DFT results

Compound & Case & Method & Remark & Lowest-formation-energy charge state across the whole amorphous InGa$_3$Zn$_2$O$_8$ band gap [e] \\
\hline
Ta_Al near the a-Al$_2$O$_3$/a-InGa$_3$Zn$_2$O$_8$ interface & 0.1 Å into the amorphous InGa3Zn2O8 from interface 1, at a site bonded to 5 O & HSE06 & one site in one model; shallow levels aren't counted & 2 \\
Sn_Ga near the a-HfO$_2$/a-InGa$_3$Zn$_2$O$_8$ interface & 0.4 Å into the amorphous InGa3Zn2O8 from interface 2, at a site bonded to 4 O & HSE06 & one site in one model; shallow levels aren't counted & 1 \\